DFT results

monolayer MoTe2 on Os(10-10) was studied in r2SCAN+rVV10, where its unrelaxed W_sep equals 1.687 J/m², its interlayer distance equals 2.354 angstrom, its contact work function equals 5.154 eV and its vacuum level shift on adding the 2D layer equals -0.785 eV.
a CdZnTe2(100) [zincblende (110)]/HgCdTe2(112) [zincblende (110)] heterostructure, fit 4 was studied in HSE06 hybrid DFT (remark: not checked against measurements), where its valence band offset (film relative to the substrate) equals -0.12 eV and its conduction band offset (film relative to the substrate) equals 0.96 eV.